{"formula": "intermetallic Al8Mo3", "sg": "No. 12", "case": "0.2 at.% excess Al, cell with β = 101°", "xc": "r²SCAN + dilute-defect thermodynamics", "remark": "this method missed its lab check on diffusion in compounds; a lower path may exist", "apparent a-axis diffusion activation energy at 300 °C, Mo antisite–vacancy complex mechanism, formation plus migration [eV]": 8.01, "apparent activation energy of a-axis diffusion by the Mo interstitial mechanism at 300 °C, including defect formation and migration [eV]": 8.18}